First-principles data

clean TiN(100) surface, one impact of a neutral 25 eV Ar atom, at normal incidence, aim 0.1 Å from the highest Ti, passing 0.10 Å from Ti at depth 0.2 Å and 0.10 Å from N at depth 2.2 Å, slab at T = 0 K, depths relative to the highest host atom (positive below, negative above) / r²SCAN molecular dynamics (remark: one trajectory, not a mean) / instantaneous projectile kinetic energy (t = 46.1 fs): 2.19 eV / instantaneous projectile kinetic energy (t = 63.2 fs): 2.94 eV / instantaneous projectile kinetic energy (t = 81.1 fs): 3.17 eV / instantaneous projectile kinetic energy (t = 97.6 fs): 3.21 eV / instantaneous projectile kinetic energy (t = 114.8 fs): 3.18 eV / instantaneous projectile kinetic energy (t = 131.7 fs): 3.16 eV
(0001)-oriented β-Si3N4 with 6.0 NH2 and 6.0 NH surface species per nm², band of the rock of CH3 bonded to N (mixed with the N-C stretch of CH2 bonded to C and N; rock of CH3 bonded to C; the higher in wavenumber of 2 such; one mode per cell) at the reacting site after the step N-Hf(NH2)(NEtMe)2* + NH3 → N-Hf(NH2)2(NEtMe)* + HNEtMe (earlier: Hf(NEtMe)4 binds at N-H and loses NEtMe as HNEtMe, then NH3 replaces the grafted group's NEtMe with NH2, releasing HNEtMe), slab model with a cell area of 1.5 nm² / DFT (PBEsol) (remark: such values missed their lab check in r2SCAN+rVV10; the product may have lower forms) / ν̃_harm: 1210 cm⁻¹
reaction Co(iPr-amd)2* → Co(CH3CH(CH3)NC(CH3)NC(CH3)CH3)(iPr-amd)* + H* on Co/Si-terminated CoSi(100) precovered with 0.6 iPr-amd per nm², 1.56 nm² cell, iPr-amd: N,N'-diisopropylacetamidinate / rev-vdW-DF2 (remark: this method missed its lab check on clean surfaces' barriers; DFT didn't follow the whole path) / energy of the activated complex relative to the reactant in the gas phase: -1.40 eV / ETS(covered) − ETS(clean), both relative to the gas phase: 2.17 eV
ZrSiO4 [I41/amd], interstitial C, in the lowest form on its migration path / DFT (PBEsol) (remark: a rival form or path lies close; not checked against measurements) / lowest principal value of the force dipole tensor at defect charge q = -2, Fermi level at the top of the valence band (positive when it dilates the crystal): 10.2 eV / elastic dipole tensor, middle principal component, q = -2, EF at VBM, positive if the defect expands the lattice: 14.3 eV / largest principal value of the elastic dipole tensor in charge state -2 with the Fermi level at the VBM (positive for lattice expansion): 20.8 eV
the aqueous cleavage of the In-O bond of In(OH)2(H2O)-OIn(OH)2(H2O) (a cluster model of In2O3) by H2PO4⁻, 3 further explicit waters, etchant at 1 mol/L, a path on which the metal first binds the new group / PBE0-D3(BJ)/SMD//B3LYP-D4 (remark: this method missed its lab check; the metal has fewer neighbors than in many solids, so may react far more easily than its film; the metal may hold too few waters; ωB97M-V's barriers on metals are below measured ones; forms with a further bridge, which can be much lower, were left out) / activation free energy at 25 °C (largest rise from the reactants or any earlier minimum): 39.2 kJ mol⁻¹ / log10(k_Eyring/s⁻¹) per bond at 25 °C with 1 mol/L etchant: 5.9
(010) 180° domain wall in orthorhombic Pca21 Hf0.964Si0.036O2, Pbca-type wall with reversal of the tetragonal pattern, polar layer facing polar layer, one random supercell of 168 sites / HSE06 on r²SCAN+rVV10 geometries (remark: not checked against measurements) / DW energy: 4 mJ/m² / ⟨Eb⟩ for one-step motion of a flat wall, oxygen staying in its cation tetrahedron: 451 mJ/m²
regular interfacial Si-N bond at polar 4H-SiC faces covered by nitrided SiO2, 0.3 Å into the amorphous SiO2 from interface 1, the Si face, (0001), of 4H-SiC against nitrided SiO2, total charge 0, reaction: among the atoms of Si-N + HCl, a step that breaks Si-C and Cl-H and forms Si-Cl, Si-C and N-H / r²SCAN+rVV10 (remark: one path at one site in one model; a more direct path may be much lower; more than one step, with one saddle converged; the reactants have a lower arrangement; not checked against measurements) / forward reaction barrier: 0.35 eV
Si [P63/mmc], hexagonal-diamond structure, in tension along [2-1-10], other stresses relaxed / DFT (PBEsol) / true stress σ at a tensile strain of 21.2%: 16.7 GPa
Al4Sb3As [No. 215], phosphorus interstitial defect (P_i), ordered alloy / HSE06 hybrid DFT (remark: a lower state may be missing; a further charge may be stable; this method missed its lab check) / q_min (lowest stable charge state): -1 e
SH/H-terminated Ge(100)-(2×1) (one of each per dimer, all SH on the same side of the dimer row), band of the S-H stretch of weakly hydrogen-bonded SH bonded to Ge (2 modes per cell) at the reacting site before the step S-H* + MoO2Cl2 → S-MoO2Cl* + HCl, slab model with a cell area of 1.3 nm² / r²SCAN+rVV10 / lowest harmonic frequency in the band: 2595 cm⁻¹ / harmonic wavenumber of the highest mode in the band: 2620 cm⁻¹
hydroxylated hexagonal La2O3(0001), with 10.0 OH per nm², reaction O-H* + O-Ta(NMe2)4* → (O)2Ta(NMe2)3* + HNMe2 (later ligand exchange; following O-H* + Ta(NMe2)5 → O-Ta(NMe2)4* + HNMe2; the grafted Ta is bonded to one O of the surface), 1.20 nm² cell / transition-state theory on RPBE//r²SCAN+rVV10 (remark: r2SCAN+rVV10 missed its lab check on barriers) / lg(k/s⁻¹) at 100 °C: 5.2 / lg(k/s⁻¹) at 200 °C: 6.8 / lg(k/s⁻¹) at 300 °C: 7.8 / lg(k/s⁻¹) at 400 °C: 8.5
anatase TiO2(001) hydroxylated to 4.7 terminal OH groups/nm², surface Ti atom (bonded to 6 O; 1.5 Å below the adsorbate-free surface's top heavy atom) beside intact adsorbed SiHCl3, coverage 0.78 × 10¹⁴ cm⁻² / HSE06 ΔSCF on r²SCAN+rVV10 geometries (remark: its lab check passed, but had no case like this; the real surface's full reconstruction is left out; less sure for a transition metal in a compound) / binding energy offset of the titanium 2p3/2 photoemission peak from the substrate's own peak: -0.21 eV
third intermediate in the aqueous cleavage of the Sn-O bond of Sn(CH3)2(OH)-OSn(OH)2CH3 (a cluster model of a tin-oxo resist) by HF2⁻, 3 further explicit waters, etchant at 1 mol/L, a path on which the metal first binds the new group; at this point: with the bond whole and a new group other than water on the metal / B3LYP-D4/C-PCM / distance between the central Sn and the leaving O: 2.070 angstrom
o-phase Hf0.5Zr0.5O2(100) on an amorphous SiO2 layer, O atom (bonded to 3 Si at 1.69 to 1.78 Å; 4.2 Å from the defect's centre; 6.3 Å into the amorphous SiO2 from the other interface) at an O vacancy (charge +2; 3.0 Å into the amorphous SiO2 from the interface) in a stack / r²SCAN ΔSCF on HSE06 geometries (remark: atoms' shifts narrowly missed their lab check; one small model of the interface; the alloy is an ordered stand-in; includes this model's interface dipole) / ΔEB(O 1s) relative to the mean defect-free o-Hf0.5Zr0.5O2 line: 5.07 eV
β-Ga2O3 [No. 12], phosphorus substitutional on oxygen (P_O), O site, CN = 3 (Ga), d_avg = 1.91 Å, M = 0 μB (q = +1), 1 μB (q = 0), metastable at q = +1 / HISS (remark: a lower electronic state was found; one charge is never the lowest (negative U); one vibration describes it poorly; the host also self-traps holes; such values missed their lab check) / emission bandwidth at 0 K for hole capture by a center of charge 0: 0.39 eV
amorphous phase of In-Ga-Zn-O with 3:2:1 cation stoichiometry, In atom (bonded to 6 O; 2.92 Å from the defect) at interstitial H (charge +1; as a hydroxyl; nearest metals Zn at 2.4 Å, Ga at 2.5 Å, Zn at 2.5 Å, In at 2.9 Å and In at 3.1 Å) / r2SCAN meta-GGA (remark: not checked against measurements; a learned potential made the glass; without the cell's charged background, about 0.2 eV higher per unit of positive charge; with the core hole its sign may differ) / In 1s XPS binding energy shift (initial-state approximation) referenced to the mean of all In sites in the defect-free film: -0.20 eV / change in the atom's initial-state In 1s binding energy on introducing the defect: 0.21 eV
wurtzite GaN, tungsten substitutional on gallium (W_Ga), charge +2, spin 1/2, about Cs symmetry, nucleus: Ga with 4 N at 1.92 to 2.00 Å, 3.27 Å from the atom with the most spin, mean of 2 alike / HSE06 hybrid DFT (remark: the isotropic part lacks core polarization) / ⁶⁹Ga isotropic hyperfine coupling: 107 MHz / dipolar hyperfine coupling T(⁶⁹Ga) (A∥ = A_iso + 2T): 6.72 MHz
Ni2Al3 [P-3m1], Br trapped at a vacancy of Ni, Br next to 7 Al, including the vacancy's formation, Br taken from HBr with release of H2, removed Ni referred to the pure element / r²SCAN+rVV10 on rescaled r²SCAN geometries (remark: not checked against measurements) / E_sol (no ZPE): 4.36 eV / energy of dissolution (r2SCAN ZPVE included): 4.36 eV
Al migration along the Σ9 (114)[1-10] symmetrical tilt grain boundary in fcc Cu / DFT (PBEsol) (remark: the same calculation in r2SCAN missed its lab check; may depend on the cell's width) / Em of the Al interstitial/interstitialcy along [22-1]: 0.70 eV
the first transition state in the aqueous cleavage of the Si-N bond of Si(OH)3-NHSi(NH2)3 (a cluster model of silicon nitride) by acid hydrolysis with H3O⁺, 3 further explicit waters, etchant at 1 mol/L, associative path; at this point: Si-O forms / ωB97M-V/SMD//B3LYP-D4 / Si-N WBO (bond to leaving group): 0.51 / IAO-derived charge of the silicon center: 1.88 e / intrinsic atomic orbital (IAO) charge of the departing nitrogen: -0.96 e / Wiberg bond index (WBI) for the incipient Si–O bond: 0.19
isolated slab with 6 metal-atom layers built from bulk ferroelectric Pca21 HfO2 in the (111) orientation, polar axis c, OH⁻ and H⁺ added on the positive and negative faces (1 × each), co-doped 2 La for Hf and 1 O vacancy per 45 Å² cell, dopants in the negative face's top cation layer / r²SCAN+rVV10 (remark: not checked against measurements; includes a lasting rearrangement of the host; sensitive to the arrangement of H; the k-mesh can miss a band edge) / ionization energy (IE) of the surface toward which the polarization points: 6.51 eV / IP on the negative side of the polarization: 5.29 eV / E_vac − E_CBM at the positive polar face: 2.24 eV / electron affinity (EA) on the face with negative polarisation charge: 1.01 eV / calculated energy gap (counting any surface states): 4.28 eV
amorphous indium gallium oxide with an atomic In:Ga ratio of 2:1, O atom (bonded to 1 In and 2 Ga; 3.93 Å from the defect) at an O vacancy holding two H (charge +2; as one H on metal and a hydroxyl; the missing O was bonded to 2 In and 1 Ga; nearest metals Ga at 1.9 Å, In at 2.2 Å, In at 2.2 Å, In at 3.4 Å and In at 3.7 Å) / HSE06 on r²SCAN geometries (remark: such values missed their lab check; a learned potential made the glass) / oxygen-17 quadrupolar coupling C_Q: 6.40 MHz
hydroxylated Al2O3(0001) of the α phase, with 15.3 bridging OH groups per nm², reaction O-H* + (O)2Ta(NMe2)3* → (O)3Ta(NMe2)2* + HNMe2 (later ligand exchange; following O-H* + Ta(NMe2)5 → O-Ta(NMe2)4* + HNMe2 and then O-H* + O-Ta(NMe2)4* → (O)2Ta(NMe2)3* + HNMe2; the grafted Ta is bonded to two O and one OH of the surface), computational cell spanning 1.37 nm^2 / rev-vdW-DF2//r²SCAN+rVV10 (remark: not checked against measurements) / reaction energy ΔE with the products at infinite separation: 1.88 eV / reaction energy to the infinitely separated products, at the most favorable site found: -0.18 eV / reaction energy to the bound products, pre-desorption: 0.35 eV / E_des of the gas-phase product: 1.54 eV
diffusion of the interstitial C along the coincidence interface of Si-terminated CoSi2(111) with Si-terminated 3C-SiC(111), 9:13 coincidence cell, rotation angle 13.9°, SiC strained by 1.5% and 1.5% / RPBE (remark: the same calculation in r2SCAN missed its lab check; an idealized interface) / migration energy along [-101]: 2.81 eV / migration energy along [1-21]: 2.81 eV